Formula  Symmetry  Theory  Result
NH4ZnBr3  #1  r²SCAN+rVV10  mean atoms-in-molecules (AIM) basin volume for N 16.5 Å³; mean atoms-in-molecules (AIM) basin volume for H 3.2 Å³; mean atoms-in-molecules (AIM) basin volume for Zn 13.7 Å³; mean atoms-in-molecules (AIM) basin volume for Br 40.4 Å³
HfPd9In2  #123  DFT (r2SCAN)  mean atoms-in-molecules (AIM) basin volume for Hf 12.2 Å³; mean atoms-in-molecules (AIM) basin volume for Pd 16.6 Å³; mean atoms-in-molecules (AIM) basin volume for In 14.8 Å³
Rb2TeI4  #139  r²SCAN+rVV10  mean atoms-in-molecules (AIM) basin volume for Rb 29.6 Å³; mean atoms-in-molecules (AIM) basin volume for Te 40.1 Å³; mean atoms-in-molecules (AIM) basin volume for I 52.3 Å³
BiGaO3  P21/c  DFT (r2SCAN)  mean atoms-in-molecules (AIM) basin volume for Bi 20.3 Å³; mean atoms-in-molecules (AIM) basin volume for Ga 8.1 Å³; mean atoms-in-molecules (AIM) basin volume for O 14.3 Å³
HfRh2IrB  #123  DFT (r2SCAN)  mean atoms-in-molecules (AIM) basin volume for Hf 12.7 Å³; mean atoms-in-molecules (AIM) basin volume for Rh 16.2 Å³; mean atoms-in-molecules (AIM) basin volume for Ir 18.7 Å³; mean atoms-in-molecules (AIM) basin volume for B 5.7 Å³
Mn(NH2)2F2  #12  r²SCAN+rVV10  mean atoms-in-molecules (AIM) basin volume for Mn 6.8 Å³; mean atoms-in-molecules (AIM) basin volume for N 13.0 Å³; mean atoms-in-molecules (AIM) basin volume for H 2.9 Å³; mean atoms-in-molecules (AIM) basin volume for F 13.5 Å³
Sr3Pd2O6  #15  DFT (r2SCAN)  mean atoms-in-molecules (AIM) basin volume for Sr 16.2 Å³; mean atoms-in-molecules (AIM) basin volume for Pd 13.9 Å³; mean atoms-in-molecules (AIM) basin volume for O 13.1 Å³
PdPtSb4  #14  DFT (r2SCAN)  mean atoms-in-molecules (AIM) basin volume for Pd 19.8 Å³; mean atoms-in-molecules (AIM) basin volume for Pt 22.9 Å³; mean atoms-in-molecules (AIM) basin volume for Sb 23.9 Å³
CaRhSn2  Cmcm  DFT (r2SCAN)  mean atoms-in-molecules (AIM) basin volume for Ca 14.1 Å³; mean atoms-in-molecules (AIM) basin volume for Rh 23.2 Å³; mean atoms-in-molecules (AIM) basin volume for Sn 25.8 Å³
Ti3Fe2Ru  #123  DFT (r2SCAN)  mean atoms-in-molecules (AIM) basin volume for Ti 9.5 Å³; mean atoms-in-molecules (AIM) basin volume for Fe 16.4 Å³; mean atoms-in-molecules (AIM) basin volume for Ru 19.4 Å³
Ca3(PO4)2  #38  DFT (r2SCAN)  mean atoms-in-molecules (AIM) basin volume for Ca 12.1 Å³; mean atoms-in-molecules (AIM) basin volume for P 2.8 Å³; mean atoms-in-molecules (AIM) basin volume for O 16.5 Å³
Sc2PtAl  #123  DFT (r2SCAN)  mean atoms-in-molecules (AIM) basin volume for Sc 11.1 Å³; mean atoms-in-molecules (AIM) basin volume for Pt 27.6 Å³; mean atoms-in-molecules (AIM) basin volume for Al 23.8 Å³
Sc6Rh5Ir  #65  DFT (r2SCAN)  mean atoms-in-molecules (AIM) basin volume for Sc 10.0 Å³; mean atoms-in-molecules (AIM) basin volume for Rh 22.7 Å³; mean atoms-in-molecules (AIM) basin volume for Ir 25.4 Å³
Ba5Au6  Cmmm  DFT (r2SCAN)  mean atoms-in-molecules (AIM) basin volume for Ba 29.5 Å³; mean atoms-in-molecules (AIM) basin volume for Au 35.1 Å³
TlMoF4  #15  r²SCAN+U  mean atoms-in-molecules (AIM) basin volume for Tl 28.4 Å³; mean atoms-in-molecules (AIM) basin volume for Mo 12.8 Å³; mean atoms-in-molecules (AIM) basin volume for F 14.4 Å³
Y2Pd4AlSn3  #115  DFT (r2SCAN)  mean atoms-in-molecules (AIM) basin volume for Y 17.3 Å³; mean atoms-in-molecules (AIM) basin volume for Pd 23.9 Å³; mean atoms-in-molecules (AIM) basin volume for Al 10.6 Å³; mean atoms-in-molecules (AIM) basin volume for Sn 22.3 Å³
Sc4PdAu3  #47  DFT (r2SCAN)  mean atoms-in-molecules (AIM) basin volume for Sc 11.0 Å³; mean atoms-in-molecules (AIM) basin volume for Pd 25.4 Å³; mean atoms-in-molecules (AIM) basin volume for Au 27.6 Å³
Ga4Bi3As  P-43m  r²SCAN+rVV10  mean atoms-in-molecules (AIM) basin volume for Ga 21.4 Å³; mean atoms-in-molecules (AIM) basin volume for Bi 38.6 Å³; mean atoms-in-molecules (AIM) basin volume for As 31.3 Å³
TiAg3  P4/nmm  DFT (r2SCAN)  mean atoms-in-molecules (AIM) basin volume for Ti 14.0 Å³; mean atoms-in-molecules (AIM) basin volume for Ag 18.1 Å³
C5H8Cl3GaN2  C2/c  r²SCAN+rVV10  mean atoms-in-molecules (AIM) basin volume for N 11.0 Å³; mean atoms-in-molecules (AIM) basin volume for H 6.3 Å³; mean atoms-in-molecules (AIM) basin volume for Ga 10.9 Å³; mean atoms-in-molecules (AIM) basin volume for C 10.1 Å³; mean atoms-in-molecules (AIM) basin volume for Cl 33.9 Å³
Cs3PuF7  #8  r²SCAN+U  mean atoms-in-molecules (AIM) basin volume for Cs 36.8 Å³; mean atoms-in-molecules (AIM) basin volume for Pu 15.8 Å³; mean atoms-in-molecules (AIM) basin volume for F 17.3 Å³
Mg3VN3  Cmcm  DFT (r2SCAN)  mean atoms-in-molecules (AIM) basin volume for Mg 5.3 Å³; mean atoms-in-molecules (AIM) basin volume for V 15.4 Å³; mean atoms-in-molecules (AIM) basin volume for N 17.3 Å³
Sr5(O2)(PO4)3  P63/m  DFT (r2SCAN)  mean atoms-in-molecules (AIM) basin volume for Sr 16.4 Å³; mean atoms-in-molecules (AIM) basin volume for P 2.8 Å³; mean atoms-in-molecules (AIM) basin volume for O 15.0 Å³
ZrIrP  #62  DFT (r2SCAN)  mean atoms-in-molecules (AIM) basin volume for Zr 12.7 Å³; mean atoms-in-molecules (AIM) basin volume for Ir 18.3 Å³; mean atoms-in-molecules (AIM) basin volume for P 15.2 Å³
MnPd7Ge2  I4/mmm  DFT (r2SCAN)  mean atoms-in-molecules (AIM) basin volume for Mn 11.3 Å³; mean atoms-in-molecules (AIM) basin volume for Pd 17.3 Å³; mean atoms-in-molecules (AIM) basin volume for Ge 12.7 Å³
Ti2Nb5Ru  #55  DFT (r2SCAN)  mean atoms-in-molecules (AIM) basin volume for Ti 11.3 Å³; mean atoms-in-molecules (AIM) basin volume for Nb 18.4 Å³; mean atoms-in-molecules (AIM) basin volume for Ru 21.5 Å³
Ba5Ca2Nb3O15  #87  DFT (r2SCAN)  mean atoms-in-molecules (AIM) basin volume for Ba 23.1 Å³; mean atoms-in-molecules (AIM) basin volume for Ca 10.9 Å³; mean atoms-in-molecules (AIM) basin volume for Nb 8.9 Å³; mean atoms-in-molecules (AIM) basin volume for O 14.2 Å³
La2FeAl  #8  DFT (r2SCAN)  mean atoms-in-molecules (AIM) basin volume for La 34.5 Å³; mean atoms-in-molecules (AIM) basin volume for Fe 25.4 Å³; mean atoms-in-molecules (AIM) basin volume for Al 17.4 Å³
RbAgPuBr6  #163  r²SCAN+U  mean atoms-in-molecules (AIM) basin volume for Rb 30.1 Å³; mean atoms-in-molecules (AIM) basin volume for Ag 20.3 Å³; mean atoms-in-molecules (AIM) basin volume for Pu 19.4 Å³; mean atoms-in-molecules (AIM) basin volume for Br 40.7 Å³
C24H32Cl12N6O2Pd3  #2  r²SCAN+rVV10  mean atoms-in-molecules (AIM) basin volume for N 12.6 Å³; mean atoms-in-molecules (AIM) basin volume for H 4.4 Å³; mean atoms-in-molecules (AIM) basin volume for Pd 19.2 Å³; mean atoms-in-molecules (AIM) basin volume for C 9.5 Å³; mean atoms-in-molecules (AIM) basin volume for O 15.3 Å³; mean atoms-in-molecules (AIM) basin volume for Cl 29.8 Å³
DyNiGa  #62  DFT (r2SCAN)  mean atoms-in-molecules (AIM) basin volume for Dy 16.6 Å³; mean atoms-in-molecules (AIM) basin volume for Ni 17.8 Å³; mean atoms-in-molecules (AIM) basin volume for Ga 18.4 Å³
CaY2Au4Zn  #166  DFT (r2SCAN)  mean atoms-in-molecules (AIM) basin volume for Ca 12.8 Å³; mean atoms-in-molecules (AIM) basin volume for Y 14.9 Å³; mean atoms-in-molecules (AIM) basin volume for Au 27.9 Å³; mean atoms-in-molecules (AIM) basin volume for Zn 16.0 Å³